First-principles data

HSE06 hybrid DFT predicts that C-type yttria(111) surface (3 O termination above 3 O and 3 O, from the bulk band edges) has an ionization potential of 6.87 eV.
HSE06 hybrid DFT predicts that the (001) surface of BaUTiO6 (P21/c) (ending in O over TiO, from the bulk band edges) has an ionization potential of 7.13 eV.
HSE06 hybrid DFT gives Zn4O3S(110) surface (I-42m, no. 121) (Zn2OS termination above Zn, from the bulk band edges) an ionization potential of 7.33 eV.
HSE06 hybrid DFT predicts that the (001) surface of BaUO4 (Pbcm) (ending in O over UO, from the bulk band edges) has an ionization potential of 6.41 eV.
HSE06 hybrid DFT gives the (001) surface of calcium manganese hafnium oxide (Ca2MnHfO6) (P2_1/c, no. 14) (2 O termination above MnHf, from the bulk band edges) an ionization potential of 7.25 eV.
r2SCAN meta-GGA gives the (101) surface of lithium tin sulfide (Li2SnS3) (C2/c, no. 15) (Li2SnS3 termination above Li2SnS3, from the bulk band edges) an ionization potential of 6.09 eV.
r2SCAN meta-GGA gives NaBOB(101) surface (Cmcm, no. 63) (a half-occupied layer of O termination above a half-occupied layer of O, a half-occupied layer of C, a half-occupied layer of NaB, a half-occupied layer of C, a half-occupied layer of O, a half-occupied layer of O and 2 O, from the bulk band edges) an ionization potential of 8.09 eV.
r2SCAN meta-GGA predicts that the (0001) surface of barium zinc vanadium oxide (BaZn2V2O8) (P-3, no. 147) (O termination above Zn, from the bulk band edges) has an ionization potential of 8.95 eV.